LAK on r2SCAN geometries gives an In atom (bonded to 5 O; 3.88 Å from the defect) at an O vacancy holding one H (charge +1; as H on metal; the missing O was bonded to 2 In, 1 Ga and 1 Zn; nearest metals Zn at 2.1 Å, Ga at 2.2 Å, In at 2.6 Å, In at 2.7 Å and Ga at 3.3 Å) in amorphous InGaZnO4 of low density (4.75 g/cm³) (remark: such values missed their lab check, which had only other elements; a learned potential made the glass; the sign means little, as η is near 1) a quadrupole coupling C_Q of ¹¹⁵In of -181 MHz.

r2SCAN gives an In atom (bonded to 5 O; 3.10 Å from the defect) at an O vacancy holding two H (charge 0; as two H on metals; the missing O was bonded to 3 In and 1 Zn; nearest metals In at 2.0 Å, In at 2.2 Å, In at 2.3 Å, Zn at 3.1 Å and Ga at 3.6 Å) in amorphous indium gallium zinc oxide with an atomic ratio of In:Ga:Zn = 2:1:1 (remark: such values missed their lab check, which had only other elements; a learned potential made the glass; the sign means little, as η is near 1) a quadrupole coupling C_Q of ¹¹⁵In of -166 MHz and a field-gradient asymmetry η of 0.92.

HSE06 on r2SCAN geometries predicts that an In atom (bonded to 6 O; 2.55 Å from the defect) at an O vacancy (charge +2; the missing O was bonded to 2 In and 1 Ga; nearest metals In at 2.4 Å, In at 2.5 Å, Ga at 3.0 Å, In at 3.2 Å and Ga at 3.4 Å) in a-In-Ga-O (cation ratio In:Ga = 3:1) (remark: such values missed their lab check, which had only other elements; a learned potential made the glass) has a quadrupole coupling C_Q of ¹¹⁵In of 247 MHz.

HSE06 on r2SCAN geometries gives an In atom (bonded to 5 O; 3.92 Å from the defect) at interstitial H (charge +1; as a hydroxyl; nearest metals Ga at 2.4 Å, Ga at 2.5 Å, Ga at 2.6 Å, Ga at 2.6 Å and In at 2.7 Å) in amorphous In-Ga-Zn oxide (In:Ga:Zn = 1:4:1) (remark: such values missed their lab check, which had only other elements; a learned potential made the glass) a quadrupole coupling C_Q of ¹¹⁵In of -298 MHz.

HSE06 on r2SCAN geometries gives an In atom (bonded to 6 O; 2.77 Å from the defect) at interstitial H (charge -1; as a hydroxyl; nearest metals In at 2.3 Å, In at 2.4 Å, In at 2.4 Å, In at 2.8 Å and In at 2.9 Å) in amorphous In-Ga-Zn oxide (In:Ga:Zn = 3:1:2) (remark: such values missed their lab check, which had only other elements; a learned potential made the glass; it may ionize in a larger cell; metals trap two of the electrons, and in HSE06 such forms are almost never as stable as charge +1) a quadrupole coupling C_Q of ¹¹⁵In of -174 MHz.

r2SCAN predicts that an In atom (bonded to 6 O; 3.97 Å from the defect) at an O vacancy holding two H (charge 0; as two H on metals; the missing O was bonded to 3 In and 1 Zn; nearest metals Zn at 2.1 Å, In at 2.2 Å, In at 2.3 Å, In at 2.5 Å and Zn at 3.1 Å) in amorphous indium gallium zinc oxide with an atomic ratio of In:Ga:Zn = 4:2:3 (remark: such values missed their lab check, which had only other elements; a learned potential made the glass) has a quadrupole coupling C_Q of ¹¹⁵In of -115 MHz and a field-gradient asymmetry η of 0.82.

HSE06 on r2SCAN geometries gives an In atom (bonded to 5 O; 3.19 Å from the defect) at an O vacancy (charge 0; the missing O was bonded to 2 In and 1 Zn; nearest metals Zn at 1.7 Å, In at 1.7 Å, In at 2.1 Å, In at 3.2 Å and In at 3.4 Å) in a-In-Zn-O (cation ratio In:Zn = 1:1) (remark: such values missed their lab check, which had only other elements; a learned potential made the glass) a quadrupole coupling C_Q of ¹¹⁵In of 283 MHz.

r2SCAN with semicore states predicts that an In atom (bonded to 5 O at 2.06 to 2.32 Å) in am-In₂O₃ (no defects, quench #3) (remark: such values missed their lab check, which had only other elements; a learned potential made the glass) has a quadrupole coupling C_Q of ¹¹⁵In of -191 MHz.

HSE06 on r2SCAN geometries predicts that an In atom (bonded to 5 O; to 6 O without the defect; 2.82 Å from the defect) at an O vacancy (charge +2; the missing O was bonded to 2 In and 2 Zn; nearest metals Zn at 2.3 Å, In at 2.6 Å, Zn at 2.8 Å, In at 2.8 Å and Ga at 3.1 Å) in amorphous indium gallium zinc oxide with an atomic ratio of In:Ga:Zn = 5:1:3 (remark: such values missed their lab check, which had only other elements; a learned potential made the glass; includes a lasting rearrangement of the glass; the sign means little, as η is near 1) has a quadrupole coupling C_Q of ¹¹⁵In of 180 MHz.

HSE06 on r2SCAN geometries predicts that an In atom (bonded to 4 O; 3.72 Å from the defect) at an O vacancy holding one H (charge +1; as H on metal; the missing O was bonded to 2 In, 1 Ga and 1 Zn; nearest metals In at 2.1 Å, Ga at 2.1 Å, In at 2.2 Å, Zn at 2.4 Å and Zn at 3.4 Å) in amorphous indium gallium zinc oxide with an atomic ratio of In:Ga:Zn = 4:1:1 (remark: such values missed their lab check, which had only other elements; a learned potential made the glass) has a quadrupole coupling C_Q of ¹¹⁵In of -240 MHz.